Calculated properties

Calculations on the (001) surface of WAl (P4/nmm) (11.6 Å film) with DFT-r2SCAN yield a work function of 3.58 eV.
With DFT-PBEsol, we obtain for the AgCuF$_6$(11$\bar{2}$0) surface (R$\bar{3}$, No. 148) (10.5 Å thick) a work function of 8.79 eV.
With SG4, we obtain for the Nb$_5$Mo(010) surface (Cmmm, No. 65) (13.7 Å thick) a work function of 4.51 eV.
Calculations on the (111) surface of K2IrBr6 (Fm-3m) (11.7 Å film) with DFT (LDA) yield a work function of 6.00 eV.